| crystal | case | method | remark | result |
|---|---|---|---|---|
| α-cristobalite SiO2(101) with 2.4 OSiMe3 and 2.4 OH per nm² | etch step (*O)Si(CH3)3 + SF4(g) → (*O)SiF(CH3)2 + CH3(SF3)(g) (SF4 replacing CH3), 1.63 nm² cell | transition-state theory on RPBE//r²SCAN+rVV10 | r2SCAN+rVV10 missed its lab check on barriers; a lower path may exist | log10 of the gas-surface reaction rate per open site in s⁻¹ at 1 Torr and 25 °C, gas phase as the initial state -44.6; log10 of the gas-surface reaction rate per open site in s⁻¹ at 1 Torr and 250 °C, gas phase as the initial state -25.2; log10 of the gas-surface reaction rate per open site in s⁻¹ at 1 Torr and 600 °C, gas phase as the initial state -14.7 |
| (2×1)-reconstructed Si(100) carrying one F on every dimer atom | etch step (*Si)SiF3 + HF(g) → *SiH + SiF4(g) (HF breaking the last Si-Si back bond; once the site has reacted with 2 F2; Ge in place of one of the site's Si neighbours), 1.18 nm^2 surface supercell | transition-state theory on rev-vdW-DF2//r²SCAN+rVV10 | r2SCAN+rVV10 missed its lab check on barriers | log10 of the gas-surface reaction rate per open site in s⁻¹ at 1 Torr and 25 °C, gas phase as the initial state -15.7; log10 of the gas-surface reaction rate per open site in s⁻¹ at 1 Torr and 250 °C, gas phase as the initial state -8.1; log10 of the gas-surface reaction rate per open site in s⁻¹ at 1 Torr and 600 °C, gas phase as the initial state -3.9; log10(k/s⁻¹) from the adsorbed state at 25 °C -9.2; log10(k/s⁻¹) from the adsorbed state at 250 °C -0.5 |